{"compound": "tetragonal Ge4 Pd1 Pt1", "space_group": "P4/mmm", "method": "PET-OMAD-S (machine-learned potential)", "remark": "without LO-TO splitting", "top zone-centre optical mode [1/cm]": 199}
{"compound": "monoclinic Bi1 Na2 O4 Y1", "space_group": "P2/m", "method": "GGA-PBEsol", "V/N [Å^3/atom]": 14.3}
{"compound": "MgCu2HfTe4", "space_group": "I-42m", "system": "-1% biaxial strain in the (001) plane", "method": "r²SCAN", "a-axis length [Å]": 6.169, "unit-cell parameter c [Å]": 12.47, "crystal density [g cm⁻³]": 5.880, "mean nearest-neighbour distance [Å]": 2.642, "smallest first-neighbour distance of hafnium [Å]": 2.740, "maximum first-shell bond length around hafnium [Å]": 2.740}
{"compound": "monoclinic As3 Be2 P1 Sn2", "space_group": "C2", "method": "r²SCAN", "V/N [Å^3/atom]": 21.6}
{"compound": "MgSr2Sb2", "space_group": "P-3m1", "method": "GGA-PBEsol", "crystal density [g cm⁻³]": 4.388, "mean nearest-neighbour distance [Å]": 3.196, "a-axis length [Å]": 5.347, "unit-cell parameter c [Å]": 6.772, "avg. NN distance at the Mg site (12 neighbors) [Å]": 3.526}
{"compound": "C5Si3", "space_group": "Amm2", "method": "GGA-PBEsol", "lowest zone-center optical phonon frequency (negative if imaginary) [1/cm]": 89.78}
{"compound": "rhombohedral Hg1 Mg5 S4 Te2", "space_group": "R3", "method": "v2-sregTM", "orientationally averaged effective hole mass (harmonic average) [m_e]": 0.876}
{"compound": "tetragonal Ga2 La1 Mn2", "space_group": "I4/mmm", "method": "HSE", "remark": "not the ground state", "E_f [eV/atom]": -0.44}
{"compound": "orthorhombic C1 Si6 Sn3", "space_group": "Imm2", "system": "(001)-plane biaxial strain: +2%", "method": "HSE", "D(E) averaged from about 0.2 eV below to about 0.2 eV above EF [states/eV per atom]": 0.087, "energy relative to the unstrained structure [meV atom⁻¹]": 7.533, "mean in-plane stress (negative in compression) [GPa]": 2.788}
{"compound": "tetragonal Sb2 Si1 Zn1", "space_group": "I-42d", "system": "(100)-plane biaxial strain: +0.5%", "method": "HSE", "V/N [Å^3/atom]": 27.7}
{"compound": "orthorhombic Ag2 S1 Se3 Si1 Zn1", "space_group": "Pmn2_1", "method": "PET-OMat-S+D3(BJ) (machine-learned potential)", "E_f [eV/atom]": -0.38}
{"compound": "tetragonal Hg4 Mg1 Se5", "space_group": "I-4m2", "method": "r²SCAN", "lowest zone-center optical phonon frequency (negative if imaginary) [1/cm]": 14.51}
{"compound": "Ga2Al2PSb3", "space_group": "Pmm2", "method": "PET-MAD-S 1.6 (machine-learned potential)", "VRH shear modulus G [GPa]": 32.31, "modulus of elasticity (Hill average) [GPa]": 81.05, "VRH Poisson's ratio": 0.254, "calculated Vickers hardness (empirical relation) [GPa]": 4.879, "aggregate compressional wave velocity VP [km s⁻¹]": 4.630, "shear sound speed (polycrystalline) [km s⁻¹]": 2.657}
{"compound": "tetragonal Ag1 Na2 Nb1 O4", "space_group": "I-42m", "method": "r2SCAN+D3(BJ)", "orientationally averaged effective hole mass (harmonic average) [m_e]": 2.203}
{"compound": "cubic Pt1 Rh1", "space_group": "Pm-3m", "method": "rVV10", "D(E) averaged from about 0.2 eV below to about 0.2 eV above EF [states/eV per atom]": 1.760, "average vF [10⁵ m/s]": 3.183}
{"compound": "cubic Mn1 Rh1 Sb1", "space_group": "F-43m", "method": "r2SCAN+rVV10", "calculated VBM–CBM gap [eV]": 0.00}
{"compound": "orthorhombic Ge1 O4 Zr1", "space_group": "Cmmm", "system": "+3% biaxial strain in (001), no Poisson relaxation", "method": "MACE-MPA-0 (machine-learned potential)", "energy relative to the unstrained structure [meV atom⁻¹]": 24.38, "mean in-plane stress (negative in compression) [GPa]": 10.40}
{"compound": "orthorhombic Mg1 Pd1 Pt1 Si1", "space_group": "Pmmm", "system": "same cell size and shape as MgPtPdGe", "method": "SCAN", "D(E) averaged from about 0.2 eV below to about 0.2 eV above EF [states/eV per atom]": 0.434, "average vF [10⁵ m/s]": 6.514}
{"compound": "cubic Mn2 Os1 Sn1", "space_group": "F-43m", "method": "GGA-PBEsol", "remark": "doubtful", "second-order elastic constant C12 [GPa]": 164.1, "second-order elastic constant C44 [GPa]": 130.2, "highest spin magnetic moment among all atomic sites [Bohr magnetons]": 3.041, "VRH Poisson's ratio": 0.301, "aggregate compressional wave velocity VP [km s⁻¹]": 5.123, "shear sound speed (polycrystalline) [km s⁻¹]": 2.735}
{"compound": "trigonal C5 Ge1 Si5 Sn1", "space_group": "P3m1", "system": "(0001)-plane biaxial strain: +1.6%", "method": "HSE", "calculated VBM–CBM gap [eV]": 0.00}
{"compound": "rhombohedral Co3 Nb1 Si4", "space_group": "R3", "method": "TM", "D(E) averaged from about 0.2 eV below to about 0.2 eV above EF [states/eV per atom]": 0.850}
{"compound": "rhombohedral C2 Hg1 O6 Sr1", "space_group": "R-3", "method": "MACE-MPA-0 (machine-learned potential)", "E_f [eV/atom]": -1.76}
{"compound": "orthorhombic As3 Li2 Ni4 P1", "space_group": "Amm2", "method": "SOGGA11", "D(E) averaged from about 0.4 eV below to about 0.4 eV above EF [states/eV per atom]": 0.621, "ΔE_mix vs. I4/mmm LiNi2P2 and I4/mmm LiNi2As2 [meV atom⁻¹]": 6.316}
{"compound": "rhombohedral Al4 As4 In3 P3", "space_group": "R3m", "method": "HSE", "calculated VBM–CBM gap [eV]": 1.65}